Calculated properties

Within the Wannier-Mott model (on r2SCAN's masses and permittivity), orthorhombic Pt3Nb2Se8 [Pbam, #55] is found to have a radius of the exciton by the Wannier-Mott model of 18.0 Å and a binding energy of the exciton by the Wannier-Mott model of 0.032 eV.